Formula, Space group, Functional, Electron band mass [mₑ]
TiSnO4, I41md, hybrid DFT (HSE06), 0.96